Calculated properties

thermal MoCl4/(CH3)2NNH2 ALD of Mo2N on β-Mo2N(001) with Mo/N termination, doses: 10 Pa for 2 s then 100 Pa for 10 s, with 5 s purges by a mean-field microkinetic model on optB88-vdW//rev-vdW-DF2 (worse than guessing on published processes) (remark: this model missed its lab check; the model lacks some of a nitride's states, so a lack of growth may be false; no growth of Mo2N, with solid C favoured; that may be false, as this functional puts deposition too far uphill) -> net Mo loading per cycle at T = 200 °C 0.00 atoms/nm², net N loading per cycle at T = 200 °C 0.037 atoms/nm², net Mo loading per cycle at T = 300 °C 0.00 atoms/nm², net N loading per cycle at T = 300 °C 0.00 atoms/nm², net Mo loading per cycle at T = 400 °C 0.00 atoms/nm², net N loading per cycle at T = 400 °C 0.00 atoms/nm²
thermal ALD of MoSi2 by sequential MoO2Cl2 and then Si2H6 exposures on Mo/Si-terminated tetragonal-phase MoSi2(110), doses: 10 Pa for 2 s then 100 Pa for 10 s, with 5 s purges by a mean-field microkinetic model on optB88-vdW//rev-vdW-DF2 (worse than guessing on published processes) (remark: this model missed its lab check; some by-products' volatility is assumed; no growth of MoSi2, with solid SiO2 favoured; that may be false, as this functional puts deposition too far uphill; not yet steady) -> net Mo loading per cycle at T = 200 °C 0.0084 atoms/nm², net Si loading per cycle at T = 200 °C 0.017 atoms/nm²